Formula, Symmetry, Theory, Volume [Å³ per atom]
Ag3Cu3Sn2, No. 6, PET-OMAD-S (machine-learned potential), 16